{"formula": "dissociation step [Zn(C6H5O2)(H2O)4]⁺ = [Zn(C6H4O2)(H2O)4] + H⁺ (aqueous)", "case": "ligand, in any protonation state: catecholate", "xc": "r2SCAN-D4/SMD//B3LYP-D4 with no outer waters and a literature proton hydration energy", "remark": "the same calculation in ωB97M-V/SMD missed its lab check; the method's mean absolute error on like measurements is 4.0 log units", "acid dissociation exponent at 25 °C": 6.5}